First-principles data

r2SCAN+rVV10 gives the (110) surface of MgGeSb2 in I-42d a surface energy of 0.63 J/m2.
HSE06 predicts that ZnSiN2 in Pmc21 has an assured density-of-states mass of the electrons in HSE06 of 0.34 mₑ and a least vertical distance from the electrons' band to the next, near its edge, in HSE06, up to 5 eV of 1.98 eV.
RPBE gives a Mn3N4(121) slab in Pnma, #62 an adsorption energy of H by RPBE of -0.89 eV, an adsorption energy of S by RPBE of -0.24 eV and an adsorption energy of H less that of S by RPBE of -0.65 eV.
r2SCAN+U predicts that YFeGe2O7 in C2/m, #12 has a density of 4.90 g/cm³ and an energy above competing phases of 24 meV/atom.
r2SCAN+rVV10 predicts that Bi2Te3 in P-3m1, #164 has a formation energy of -0.27 eV/atom. As measured, Bi2Te3 (R-3m) has a formation enthalpy of -77.4 kJ/mol (298 K).
r2SCAN+rVV10 predicts that a NaBi3O8(401) slab in C2/m, #12 has a surface energy of 0.66 J/m2.
r2SCAN gives ordered BaTe1.5Se1.5 in Cm, #8 a density of 5.81 g/cm³, an energy above competing phases of 16 meV/atom and a cohesive energy of 3.51 eV/atom.
G0W0@r2SCAN predicts that Mo3O8(NO3)2 in Imm2, #44 has a calculated band gap by G0W0 of 3.25 eV.
r2SCAN predicts that La4GeN3 in P21/m has a bulk modulus of 95 GPa.
an estimate of Ce³⁺'s light (r2SCAN+U ΔSCF and a learned potential's force constants) predicts that LaYI2Cl4 in C2, #5 has an estimated Stokes shift of Ce³⁺ of 0.13 eV and an estimated width of each of Ce³⁺'s two emission bands at 300 K of 138 meV.
r2SCAN gives HfGaAl2 in I4/mmm, #139 a bulk modulus of 116 GPa.
r2SCAN predicts that Ti4GaGe in P-6m2, #187 has a bulk modulus of 133 GPa.
r2SCANh gives IrGa32As7P24 in P-43m, #215 a density of 4.62 g/cm³ and an energy above competing phases of 49 meV/atom.
an optimally tuned hybrid with spin-orbit coupling predicts that LiNbO3-type ZnSnO3 has a calculated band gap of 3.73 eV. Experimentally, it has a band gap of 3.4 eV.
r2SCAN gives a low-temperature phase MnBi(10-12) slab in P63/mmc, #194 (slab: large) an adsorption energy of H by r2SCAN of 0.22 eV, an adsorption energy of CO by r2SCAN of -0.58 eV and an adsorption energy of H less that of CO by r2SCAN of 0.80 eV.
HSE06 predicts that Na2MgHfTe4 in P2/m, #10 has a calculated band gap of 0.89 eV.
r2SCAN+U predicts that LiFeVO4 in Imma, #74 has a formation energy of -2.15 eV/atom.
r2SCAN+rVV10 gives a Zn4GeTe5(11-21) slab in P3m1, #156 a surface energy of 0.45 J/m2.
r2SCAN+rVV10 gives Ta2WTe in P4/nmm, #129 a density of 14.00 g/cm³, an energy above competing phases of 96 meV/atom, a cohesive energy of 7.04 eV/atom and a states at Fermi level of 0.52 per eV per atom.
r2SCAN predicts that CsAlO(TeO3) in Pna21 has a shear modulus of 13 GPa and a Young's modulus of 30 GPa.
r2SCAN gives ScTc2 in Fd-3m, #227 a density of 7.92 g/cm³, a cohesive energy of 5.80 eV/atom and a states at Fermi level of 0.91 per eV per atom.
r2SCAN predicts that Sr11EuBi12Cu12S36 in Pm (remark: the magnetic order is undecided) has a magnetic moment of 0.10 μB/atom.
HSE06 predicts that W2SeS3 in Cmce has a calculated least direct gap of 2.09 eV and a calculated band gap with spin-orbit coupling of 1.66 eV.
r2SCAN gives alpha-TiO in C2/m a calculated band gap of 0.00 eV.
PBEsol gives YNi3P3 in I4/mmm, #139 a volume of 14.2 Å³/atom.
r2SCAN predicts that MoMnCo2 in Fm-3m has a largest atomic moment of 3.51 μB, a magnetisation of 1.55 T, a size of the spin polarisation at Fermi level of 28 % and a lead of parallel spins over the best other order of 110 meV per magnetic atom.
the study of adsorption in HSE06 (starting from r2SCAN's structures) gives a monoclinic Ga2O3(100) slab an adsorption energy of OH by HSE06 of 2.49 eV.
r2SCAN+rVV10 gives RbBa2BiO in P4/mmm a volume of 32.1 Å³/atom.
PBEsol predicts that CuIn31P31I in R3m, #160 has a bulk modulus of 65 GPa.
PBEsol predicts that ScCoGa in Pnma, #62 has a formation energy of -0.56 eV/atom.
HSE06 gives Ba5O(O2)4 in C2/m, #12 a formation energy of -2.00 eV/atom.
r2SCAN predicts that K2Ge2O5 in P21/c, #14 has a hole self-trapping energy of 1.00 eV and a depth of the self-trapped hole's level of 2.23 eV.